ZnMg$_2$Se$_2$S (P2$_1$) by r2SCAN+rVV10 -> formation energy -1.3 eV per atom
ScKSe$_2$ (R$\bar{3}$m) by HSE06 hybrid DFT -> formation energy -1.8 eV per atom
Co$_2$ZnS$_4$ (Fd$\bar{3}$m) by r2SCAN meta-GGA -> formation energy -0.6 eV per atom
Ge$_2$Pd$_2$Sm (I4/mmm) by r2SCAN meta-GGA -> formation energy -0.9 eV per atom
W$_{18}$RhZn$_{17}$N$_{36}$ (C2/m) by r2SCANh -> formation energy -0.4 eV per atom
TiGeTe$_4$ (P2/m) by r2SCAN+rVV10 -> formation energy -0.4 eV per atom
PbGa2I6 (R3) by r2SCAN+rVV10 -> formation energy -0.6 eV per atom
PtTiO4 (I41md) by r2SCAN meta-GGA -> formation energy -2.0 eV per atom
Ga$_3$ZnON$_3$ (P3m1) by r2SCAN+rVV10 -> formation energy -1.0 eV per atom
Ti$_7$Pb$_8$GeO$_{24}$ (Pm$\bar{3}$m) by HSE06 hybrid DFT -> formation energy -2.2 eV per atom
Cu$_4$Ni$_5$ (I4/mmm) by r2SCAN meta-GGA -> formation energy 0.1 eV per atom
Ca$_3$TeO$_6$ (calcium orthotellurate) (P2$_1$/c) by r2SCAN+rVV10 -> formation energy -2.7 eV per atom